- Fe5Co2Pt2Ni (space group P4/mmm), +1% uniaxial strain along [110]: GGA-PBEsol V/N 12.0 Å³/atom